monoclinic Ni2MgO4 (space group P2/m)
functional: r²SCAN+U
bulk modulus B0: 152 GPa